First-principles data

PbCdTe2 in P3m1 / hybrid DFT (HSE06) / calculated minimum direct band gap 1.940 eV